DFT results

Pm-3m NiAl(110) on P-4m2 HgCdTe2(100) [zincblende (110)] / r2SCAN+rVV10 / minimum atom–atom distance between film and substrate: 2.47 Å / interface dipole: 0.59 eV
Pnma PdSi(011) on I-42m Ag2ZnSnS4(103) / r2SCAN+rVV10 / minimum atom–atom distance between film and substrate: 2.14 Å / interface dipole: -0.11 eV
R-3m PtCoO2(0001) on P4/nmm LaCuOS(001) / r2SCAN+rVV10 / minimum atom–atom distance between film and substrate: 2.34 Å / interface dipole: 1.22 eV
Pm-3m MgPd(110) on C2/m BaBiO3(111) / r2SCAN+rVV10 / minimum atom–atom distance between film and substrate: 1.95 Å / interface dipole: -0.13 eV